First-principles data

Within DD-r²SCAN, Zn on C's site in C (space group Fd-3m) (net spin 3 μB at charge +1 and 2 μB at charge 0) (remark: the spin is unsure) is found to have a transition level above valence band (+1/0) of 1.10 eV and a transition level below conduction band (+1/0) of 4.48 eV.

Ni(100) (FM state) with As on one Ni site 1.7 Å deep was studied in BEEF-vdW on rescaled rev-vdW-DF2 geometries (remark: the same calculation in rev-vdW-DF2 missed its lab check on pure metals), where its substitution energy (As taken from gaseous AsH3 minus 3/2 H2, Ni returned to ferromagnetic solid Ni) equals -1.06 eV and its segregation energy (from the like site 5.2 Å deep, negative if this site is favored) equals 0.12 eV.

Within RPBE//rev-vdW-DF2, the reaction Ni(CH2CHCH2)(Cp)* → Ni(cyclo[CCHCHCHCH])(CH2CHCH2)* + H* on Al/Ni-terminated NiAl(110) precovered with 3.0 (Cp) per nm² (1.64 nm² cell) is found to have an energy of the transition state relative to the gas-phase reactant of 2.94 eV.

Within DLPNO-CCSD(T)/CBS//B3LYP-D4 plus ωB97M-V/SMD solvation, the wet-etch cleavage of the Si–O linkage of the Si cluster SiH2(SiH3)–OH by water in aqueous medium (extra explicit H2O: 3, medium: pure water, mechanism: associative) (remark: this method missed its lab check; in ωB97M-V/SMD it lies below a neighboring minimum, so is no barrier from that side) is found to have a Gibbs energy of the first transition state relative to the separated reactants (Si-O forms and 2 H transfers, 25 °C) of 105.2 kJ/mol and a Gibbs energy of the second transition state relative to the separated reactants (Si-O breaks and 2 H transfers, 25 °C) of 106.5 kJ/mol.

the aqueous cleavage of the Si-O bond of Si(OSiH3)(OH)2-OSiH3 (a cluster model of SiO2) by acid hydrolysis with H3O⁺ (4 further explicit waters, etchant at 1 mol/L, associative path) was studied in ωB97M-V/C-PCM//B3LYP-D4 (remark: this method missed its lab check; probably too high, as the hydronium must stay beside the bond), where its Gibbs energy of the reactant complex relative to the separated reactants (25 °C) equals 27.3 kJ/mol, its Gibbs energy of the first intermediate relative to the separated reactants (adduct, 25 °C) equals 79.1 kJ/mol, its Gibbs energy of the second intermediate relative to the separated reactants (adduct, 25 °C) equals 78.3 kJ/mol, its Gibbs energy of the third intermediate relative to the separated reactants (adduct, 25 °C) equals 82.4 kJ/mol and its Gibbs energy of the product complex relative to the separated reactants (25 °C) equals 53.5 kJ/mol.

Within LAK on r²SCAN geometries, an O atom (bonded to 4 Zn; 2.80 Å from the defect) at an O vacancy holding one H (charge +1; as H on metal; the missing O was bonded to 1 In and 3 Zn; nearest metals Zn at 1.7 Å, Zn at 2.2 Å, In at 2.2 Å, Zn at 2.5 Å and Zn at 3.2 Å) in amorphous InZnO_x (In/Zn = 1/3) (remark: such values missed their lab check; a learned potential made the glass) is found to have a quadrupole coupling C_Q of ¹⁷O of -2.89 MHz.

gaseous GeCl3OH was studied in ωB97X-D3(BJ), where its dipole moment equals 1.44 D.

Within PBE0-D3(BJ)/SMD//B3LYP-D4, the aqueous cleavage of the Si-Si bond of SiH2-SiH2 in the ring SiH2(SiH2)5 (a cluster model of amorphous silicon) by HF2⁻ (3 further explicit waters, etchant at 1 mol/L, associative path) (remark: this method missed its lab check; the change with temperature is unreliable) is found to have a log10 of the Eyring rate per bond in s⁻¹ (80 °C, 1 mol/L of etchant) of -4.5.

Within r²SCAN, C migration by the interstitial mechanism in Zr (space group P63/mmc) (at the highest saddle for diffusion in three dimensions, C next to 5 Zr) (remark: rough, from a coarse k-mesh) is found to have a relaxation volume of 6.3 Å³.

Within r²SCAN molecular dynamics, the recoil ejection of InBr from the surface of clean amorphous InGaZnO4 after replacing O with 2 Br at 3.4 nm⁻² (E_recoil = 8.879 eV applied to InBr as a whole along the outward surface normal, 3 In-O and 2 In-Br surface bonds, In 1.86 Å below the topmost atom, 1.16 nm² cell, 0 K, single trajectory, desorbing fragment = kicked atoms and any ligands dragged along, minus those lost) (remark: a learned potential made the glass) is found to have a rise of the departing fragment (at 197.04 fs) of 3.51 Å, a rise of the departing fragment (at 248.04 fs) of 4.01 Å, a rise of the departing fragment (at 305.03 fs) of 4.51 Å, a rise of the departing fragment (at 377.03 fs) of 5.02 Å and a rise of the departing fragment (at 440.03 fs) of 5.51 Å.

Within RPBE at r²SCAN's lattice, Hf_La–N_O in A-type lanthana (charge -2, at a 4-fold site of O, C1 but nearly Cs symmetry, local vibrational mode: the highest of 2, mainly a stretch of Hf-N) (remark: its lab check passed, but had no case like this) is found to have a harmonic wavenumber of 675 cm-1.

Within ωB97M-V/SMD//B3LYP-D4, the solution-phase reaction CH3C(O)OOH + SiH2(OH)2 → CH3COOH + SiH(OH)3 (solvent: water) (1 M undissociated species in pure water, implicit solvent only) (remark: checked against only a few measurements) is found to have a Gibbs energy of reaction at 25 °C of -452.3 kJ/mol and an electronic energy of reaction of -460.7 kJ/mol.